At the SevenNet-0 (machine-learned potential) level, Na4AuI5 (R-3m) shows a lowest zone-centre optic mode frequency (negative when imaginary) of -41.20 cm^-1.
According to PET-MAD-S 1.6 (machine-learned potential), Al1 Cu1 S1 Se1 (P-4) has a lowest zone-centre optic mode frequency (negative when imaginary) of 53.44 cm^-1.
At the DFT-PBEsol level, Ce2 O6 Zr1 (P-3m1) shows a lowest zone-centre optic mode frequency (negative when imaginary) of 76.74 cm^-1, an average ε_∞ of 7.278 and an isotropically averaged refractive index n(λ → ∞) of 2.698.
At the PET-OMat-S (machine-learned potential) level, Co1 Ta2 W2 (I4/mmm) (remark: not the ground state) shows a lowest zone-centre optic mode frequency (negative when imaginary) of 82.70 cm^-1.
According to hybrid DFT (HSE06), Ag2 Al1 Ti1 (Fm-3m) has a lowest zone-centre optic mode frequency (negative when imaginary) of 114.7 cm^-1.
At the rVV10 level, C₈H₆I₄ (P-1) (at 4.5 GPa) shows a lowest zone-centre optic mode frequency (negative when imaginary) of 36.46 cm^-1.
According to PET-OMat-S (machine-learned potential), MoCo4Al5 (P4/mmm) has a lowest zone-centre optic mode frequency (negative when imaginary) of 95.27 cm^-1.
At the PET-OMat-S (machine-learned potential) level, Al3 Co4 Ni3 (P3m1) shows a lowest zone-centre optic mode frequency (negative when imaginary) of 43.89 cm^-1.
At the SevenNet-l3i5 (machine-learned potential) level, CaZrO3 (Amm2) shows a lowest zone-centre optic mode frequency (negative when imaginary) of -92.49 cm^-1.
According to MACE-MPA-0 (machine-learned potential), CdZn3O4 (P-4m2) has a lowest zone-centre optic mode frequency (negative when imaginary) of 66.22 cm^-1.
At the DFT-PBEsol level, double perovskite Ba₂UZnO₆ (+4.5% biaxial strain in the (001) plane, other dimensions held) shows a lowest zone-centre optic mode frequency (negative when imaginary) of -76.61 cm^-1, an average ε_∞ of 4.806 and an isotropically averaged refractive index n(λ → ∞) of 2.192.
At the rVV10 level, C1 S14 (R-3m) (at 1 GPa) shows a lowest zone-centre optic mode frequency (negative when imaginary) of 36.73 cm^-1.
At the DFT (r2SCAN) level, Co1 Cu1 Ni2 Pt4 (P4mm) shows a lowest zone-centre optic mode frequency (negative when imaginary) of 52.80 cm^-1.
According to Stillinger-Weber (force field), CdHgSTe (P3m1) (+1.5% biaxial strain in the (11-20) plane) has a lowest zone-centre optic mode frequency (negative when imaginary) of 59.32 cm^-1.
According to EAM (force field), Al1 Co3 Cu2 (Amm2) has a lowest zone-centre optic mode frequency (negative when imaginary) of 137.5 cm^-1.
At the PET-OMat-S (machine-learned potential) level, Al4 Co1 Cu1 Ru2 (Amm2) shows a lowest zone-centre optic mode frequency (negative when imaginary) of 146.4 cm^-1.